DFT results

With HSE06, we obtain for C_i point defect near the SiO2-on-Si3N4 interface (1.3 Å into the amorphous SiO2 from interface 2, bonded to 1 N + 1 O + 1 Si at charge +2, bonded to 1 O + 2 Si at charge -2) (remark: one site in one model; one charge is only metastable; the defect moves or rebonds away from this site; its depth differs with its charge; this method missed its lab check) a transition level above valence band of amorphous Si3N4 (+2/0) of -0.04 eV, a transition level below conduction band of amorphous Si3N4 (+2/0) of 4.48 eV, a transition level above valence band of amorphous SiO2 (+2/0) of 2.30 eV, a transition level below conduction band of amorphous SiO2 (+2/0) of 5.17 eV, a transition level above valence band of amorphous Si3N4 (+1/0) of -0.58 eV and a transition level below conduction band of amorphous Si3N4 (+1/0) of 5.03 eV.